Mg2LuWO6 (R3) by SevenNet-0 (machine-learned potential) (remark: without LO-TO splitting) => maximum zone-center phonon frequency (no LO-TO splitting) 709 1/cm
V2Nb2S5Se3 (Pm), spins ferromagnetic by rev-vdW-DF2 => heat of formation -0.98 eV per atom
Be2ZnCd2SSe4 (Cm), 50% unlike-species pairs, P1 ordering by PET-MAD-S 1.6 (machine-learned potential) => atomic volume 21.9 Å3/atom
Al7N3P3As (Imm2) by DFT-HSE06 => theoretical bandgap energy 0.86 eV
InHSe (P-1) by r2SCAN+D3(BJ) => atomic volume 24.5 Å3/atom
Rh3Co4Ni (Pmm2) by DFT-r2SCAN => atomic volume 12.1 Å3/atom
C18H15ClF3NO (P1) by rVV10 (remark: doubtful: the cell isn't fully relaxed) => average electron effective mass 2.12 mₑ
LaAg2Pb2 (I4/mmm) by PET-OMat-S (machine-learned potential) (remark: without LO-TO splitting) => maximum zone-center phonon frequency (no LO-TO splitting) 132 1/cm